r2SCAN+rVV10 gives ThAsTe (space group P4/nmm) a mean Bader basin volume (Th) of 22.2 Å³, a mean Bader basin volume (As) of 24.5 Å³ and a mean Bader basin volume (Te) of 35.2 Å³. r²SCAN predicts that Sr2Ir2AlSi (space group P4mm) has a mean Bader basin volume (Sr) of 23.1 Å³, a mean Bader basin volume (Ir) of 25.8 Å³, a mean Bader basin volume (Al) of 22.0 Å³ and a mean Bader basin volume (Si) of 22.6 Å³. r²SCAN predicts that BaRhCu2 (space group R3m) has a mean Bader basin volume (Ba) of 28.9 Å³, a mean Bader basin volume (Rh) of 23.2 Å³ and a mean Bader basin volume (Cu) of 17.5 Å³. r²SCAN predicts that Y2RuGeSi (space group C2/m) has a mean Bader basin volume (Y) of 16.1 Å³, a mean Bader basin volume (Ru) of 22.6 Å³, a mean Bader basin volume (Ge) of 28.2 Å³ and a mean Bader basin volume (Si) of 17.5 Å³.